Calculated properties

| Formula | Symmetry | Method | Computed band gap [eV] |
|---|---|---|---|
| LaYTa$_{2}$O$_{8}$ | C2, no. 5 | DFT-HSE06 | 5.7 |